Within r2SCAN, Cu1 Sc1 Se2 (P21/c) is found to have a nearest-neighbour Cu–Se distance of 2.42 Å and a nearest-neighbour Sc–Se distance of 2.68 Å.

Al2GeSe (I-42d) was studied in r2SCAN, where its nearest-neighbour Al–Ge distance equals 2.43 Å and its nearest-neighbour Al–Se distance equals 2.55 Å.

Within r2SCAN, MgZnSn (P63mc) is found to have a nearest-neighbour Zn–Sn distance of 2.72 Å and a nearest-neighbour Mg–Zn distance of 2.81 Å.

Within r2SCAN, YPu5P6 (C2/m) is found to have a nearest-neighbour Pu–P distance of 2.85 Å and a nearest-neighbour Y–P distance of 2.86 Å.